r²SCAN gives PtNaKAs2 in P21/c, monoclinic a V/N of 21.7 Å3/atom.
HSE predicts that PdBaF4 in I4/mcm, tetragonal has a V/N of 17.5 Å3/atom.